compound	system	theory	remark	result
OH-terminated 4H-SiC(0001) (one OH per surface Si atom)	butanethiol adsorbed, surface cell area 0.98 nm², p = 10 Pa	transition-state theory on r²SCAN+rVV10	not checked against measurements; on the hexagonally stacked one of this polytype's two terraces	log10 of the equilibrium fractional coverage by the intact molecule at 250 °C, ignoring reactions -8.7
one Pd atom on suspended single-layer 1T-PtSe₂ with a closest-spaced pair of V_Se, one per face	-	r²SCAN+rVV10	this method missed its lab check	adsorption energy at the most stable site, relative to the isolated atom (positive = bound) 4.83 eV; E_TS (through-sheet penetration, free atom = 0) -2.99 eV; energy at the most stable site relative to bulk Pd -0.39 eV; transition-state energy for passing through the sheet, relative to bulk Pd 1.45 eV; energy of the lowest-energy site referenced to the adatom on the pristine sheet -2.12 eV; relative energy of the pass-through transition state (zero: adatom on pristine sheet) -0.28 eV
bare TiN(100)	reaction [CHO2]* + Ru(tmm)(CO)3 → [CHO2]Ru(tmm)(CO)2* + CO (Ru(tmm)(CO)3 = tricarbonyl(trimethylenemethane)ruthenium) at a full inhibitor layer of HCOOH (bound by HCOOH → CHO2* + ½ H2; 5.6 per nm²), less one molecule per cell,, 1.78 nm² cell, gas at 10 Pa	transition-state theory on optB88-vdW//r²SCAN+rVV10	not checked against measurements; with estimated vibrations	Arrhenius E_a of the reaction from the adsorbed state at 250 °C 1.92 eV; log k (base 10, k in s⁻¹) for the surface reaction from the adsorbed state at 250 °C -5.4; log10 of the reverse rate constant in s⁻¹ at 250 °C 9.8; −k_B d ln k_des/d(1/T) of the gaseous product at 250 °C 0.57 eV; log10(k_des/s⁻¹) of the gaseous product at 250 °C 10.3; log10 of the reaction probability at 250 °C -14.3
Ta(CH₃O)₃(NH) adsorbed on (101̄1)-oriented ε-TaN terminated by nitrogen atoms	-	optB88-vdW//rev-vdW-DF2	the same calculation in rev-vdW-DF2 missed its lab check	formation energy referenced to solid Ta and gas-phase CH₄, H₂O, NH₃ and H₂ -3.97 eV
reduced-density amorphous InGaZnO₄ (ρ = 5.24 g cm⁻³)	In atom (neighbours O at 2.08, 2.10, 2.12, 2.13 and 2.14 Å; nearest metal In at 3.23 Å; 4.66 Å from the defect) at an O vacancy (charge +1; the missing O was bonded to 2 In, 1 Ga and 1 Zn; nearest metals Ga at 1.8 Å, Zn at 2.3 Å, In at 2.4 Å, In at 3.1 Å and Ga at 3.7 Å)	LAK on r²SCAN geometries	a learned potential made the glass; this form is never the stable one in HSE06	integrated s spin density within the atom's PAW sphere 0.005 electrons; spin-up minus spin-down p occupancy of the atom's PAW sphere 0.002 electrons; atomic d spin population ρ_d within the PAW radius 0.001 electrons
the reaction CH3C(O)NC* + O* → CH2C(O)NC* + OH* on Ru(10-15)	-	harmonic transition-state theory on rev-vdW-DF2	this method missed its lab check on barriers; the barrier may be too low, as DFT didn't follow the whole path	log10 of the forward rate constant in s⁻¹ at 200 °C, per site at unit coverages -1.8; log10 of the forward rate constant in s⁻¹ at 300 °C, per site at unit coverages 0.6; log10 of the forward rate constant in s⁻¹ at 400 °C, per site at unit coverages 2.3; 300 °C reverse rate constant per site at unit coverages, log10(k/s⁻¹) 2.2
tetragonal germanium dioxide	V_{Ge} defect, ground-state configuration in each charge state	HSE06	the same atoms are lower as another defect; a doubtful state; the supercell may bias an open shell's anisotropy; not checked against measurements	strain derivative of the formation energy in charge state 0 under tensile biaxial strain in the (001) plane -313 meV/%; formation energy change per unit tensile strain under [100] uniaxial stress, defect charge 0 -86 meV/%
hfac adsorbed on Cu(111)	hfac: hexafluoroacetylacetonate	rev-vdW-DF2	-	shortest O-Cu distance (adsorbate O, surface Cu) 2.13 Å; intramolecular O–C bond length of the adsorbed species 1.28 Å; longest intra-adsorbate C-C bond length 1.54 Å; d_max(C-F) within the adsorbate 1.36 Å